Task: estimate the rev-vdW-DF2//r2SCAN+rVV10 result for the reaction O-Zr(NEtMe)2(OH)* + H2O → O-Zr(NEtMe)(OH)2* + HNEtMe (co-reactant's ligand exchange; following O-H* + Zr(NEtMe)4 → O-Zr(NEtMe)3* + HNEtMe and then O-Zr(NEtMe)3* + H2O → O-Zr(NEtMe)2(OH)* + HNEtMe; the grafted Zr is bonded to one O and one OH of the surface) on α-cristobalite SiO2(101) surface with 4.9 single silanol groups/nm² (in-plane supercell area of 1.63 nm²) (remark: r2SCAN+rVV10 missed its lab check on barriers).
Answer: E_act (adsorbed reactants → TS) 0.34 eV, E_TS relative to the separated reactants -0.47 eV, E(TS) − E(adsorbed products) 0.99 eV and overall ΔE‡ including the desorption step (greatest rise from any state to any that follows it) 0.86 eV

Task: estimate the RPBE//r2SCAN+rVV10 result for the etch step (*N)GeF3 + HF(g) → *NH + GeF4(g) (HF breaking the last Ge-N back bond; once the site has reacted with 2 HF; Ge in place of the reacting Si atom; the site also has a dative bond to *NH; the site also has a dative bond to *NH2) on β-Si3N4(0001) with 6.0 NH2 and 6.0 NH per nm² (1.50 nm² cell) (remark: r2SCAN+rVV10 missed its lab check on barriers; a higher saddle may lie on the way; other bonds change too; the reference surface relaxed to a lower form).
Answer: E_act (adsorbed reactants → TS) 1.47 eV and barrier height relative to the separated reactants 1.14 eV